DFT results

When GeMn₂ (No. 194) (+0.5% (0001) biaxial strain) is calculated with DFT-PBEsol, the net spin moment is 1.37 μB/atom.